First-principles data

Crystal & Case & Method & Shortest bond length Cu-Cu [Å] & Longest bond length Cu-Cu [Å] & Bond length Cu-O (to the adsorbate) [Å] \\
\hline
adsorbate-free Cu(111) & surface Cu atom (bonded to 9 Cu, and to O of the adsorbate; level with the adsorbate-free surface's top heavy atom; one of 3 alike) beside intact adsorbed SO2, surface concentration Γ = 1.14 nm⁻² & r2SCAN+rVV10 & 2.45 & 2.74 & 2.04 \\